## Y3IrO7 (Cmcm), 193Ir Mössbauer resonance
r2SCAN results
Ir isomer shift relative to Ir metal: 0.03 mm/s
iridium quadrupole splitting Δ: 3.71 mm/s
Ir-site V_zz: 21.6 ×10²¹ V/m²
η of the EFG at Ir: 0.85

## Eu3IrO7 (Cmcm), 193Ir Mössbauer resonance
r2SCAN results
Ir isomer shift relative to Ir metal: 0.05 mm/s
iridium quadrupole splitting Δ: -3.05 mm/s
Ir-site V_zz: -19.7 ×10²¹ V/m²
η of the EFG at Ir: 0.16